First-principles data

[r2SCAN meta-GGA] 4H-SiC (P63mc), O on C's site next to interstitial O, 4H polytype, charge +2, Cs symmetry, atom: the defect's O nearest to C, with 1 C and 1 Si as neighbours: angle at the oxygen atom between its bonds to C and Si = 121 °